cubic BaSrNb2O6 (Fm-3m, No. 225), Ba_i (q = 0) center, supercell of 30 atoms by DFT (PBE) → maximum host-atom displacement 1.906 Å